First-principles data

compound & symmetry & theory & remark & result \\
\hline
Rb2UBr6 & Fm-3m, cubic & PBEsol+SOC & doubtful & electronic density of states near the Fermi level (within about 0.2 eV) 0.704 states/eV per atom \\
C2H4N2Se2 & P21/c, monoclinic & rVV10 & - & E_f 0.1 eV/atom \\